r²SCAN+rVV10 predicts that P42/nmc ZrO2 containing 3.12 cation% Mg, compensating O vacancies on 1.56% and further uncompensated O vacancies on 3.12% of the O sites (stress-free, Zr31MgO61 SQS supercell, one configuration) has an ECN(Mg) of 5.1, a mean bond length around Mg of 2.097 Å, an ECN(Zr) of 6.5, a mean bond length around Zr of 2.153 Å, an ECN(O) of 3.4 and a mean bond length around O of 2.152 Å.